Calculated properties

With r2SCAN meta-GGA, we obtain for Ta$_{2}$Nb$_{2}$CN$_{3}$ in P$\bar{3}$m1 a density of states within about 0.2 eV of the Fermi level of 0.369 states/eV per atom.

Calculations on a sheet of Sn3CuO4 in Amm2 (1 layer) with MS-PBEl yield a density of states within about 0.2 eV of the Fermi level of 0.092 states/eV per atom.

Calculations on a (110)-oriented slab of ZrPtZnIn (approx. thickness 9 Å, Cd instead of the outermost In) with DFT (PBEsol) (remark: doubtful) yield a density of states within about 0.2 eV of the Fermi level of 0.692 states/eV per atom.

Calculations on the (010) surface of AuAsTe in Cm (8.0 Å film) with DFT (PBEsol) yield a density of states within about 0.2 eV of the Fermi level of 0.353 states/eV per atom.

Calculations on ZrPt$_{8}$(100) surface in I4/mmm (film thickness 8.4 Å) with r2SCAN meta-GGA (remark: doubtful) yield a density of states within about 0.2 eV of the Fermi level of 1.115 states/eV per atom.

With DFT (PBEsol), we obtain for the (10-10) surface of Mg3Y2Cu in P63/mmc (15.2 Å film) a density of states within about 0.2 eV of the Fermi level of 1.037 states/eV per atom.

Calculations on the (010) surface of WAg in Cmme (8.9 Å film) with HSEsol yield a density of states within about 0.2 eV of the Fermi level of 0.353 states/eV per atom.

Calculations on Sb3Te2Se2 in C2/m with optB86b-vdW yield a density of states within about 0.2 eV of the Fermi level of 0.396 states/eV per atom.